Computed values

Calculations on tetragonal SnAu2 in I4/mmm, no. 139 with PBEsol yield a formation energy of -0.1 eV per atom. Calculations on monoclinic ordered Cd0.75Zn0.25Se0.75Te0.25 in Cm, no. 8 (1.5 GPa) with PET-OMAD-S (machine-learned potential) (remark: without LO-TO splitting) yield a highest zone-center phonon frequency of 206 cm⁻¹. With PBEsol, we obtain for orthorhombic ordered BaMg1.5Cd0.5Sb2 in C222, no. 21 a calculated band gap of 0.0 eV. Calculations on tetragonal Ga5NiSc in P4/mmm, no. 123 with r2SCAN yield a density of states within about 0.2 eV of the Fermi level of 0.334 states/eV per atom. Calculations on Ru2CO in I41/amd with SevenNet-0 (machine-learned potential) yield a lowest optical phonon at the zone centre (negative if imaginary) of -415.0 cm⁻¹. Calculations on MgZrAu2Si2 in P-6m2 with PBEsol yield a formation energy of -0.6 eV per atom. With PBE0, we obtain for Al2SiS in I-42d (+2% uniaxial strain along [100], other dimensions held) a calculated band gap of 2.4 eV. With PBEsol, we obtain for MgPd5 in P-62m a density of states within about 0.2 eV of the Fermi level of 1.256 states/eV per atom. With r2SCAN+SOC, we obtain for tetragonal AgNiSc2 in P4/mmm, no. 123 a calculated band gap of 0.0 eV. Calculations on BaAgInSn2 in Imm2 with r2SCAN yield a formation energy of -0.5 eV per atom. Experiment gives Zn3Au (primitive cubic, Pm-3n) a band gap of 0 eV (a metal, no gap). Calculations on cubic Zn3Au in Pm-3m, no. 221 with AM05+SOC yield a calculated band gap of 0.0 eV. With rev-vdW-DF2, we obtain for SrGa5 in P6/mmm a density of states within about 0.2 eV of the Fermi level of 0.443 states/eV per atom.